First-principles data

compound; case; functional; Bader charge of the In atom (in the top atomic layer) [e]; Bader charge of the In atom (in the second atomic layer) [e]; Bader charge of the In atom (in the third atomic layer) [e]; Bader charge of the In atom (in the fourth atomic layer) [e]; Bader charge of the In atom (in the sixth atomic layer) [e]
clean GaN(10-10), strained by −3.0% in its plane; neutral In atom on Ga's site, 1.24 nm² cell; r2SCAN+rVV10; 1.48; 1.57; 1.58; 1.59; 1.59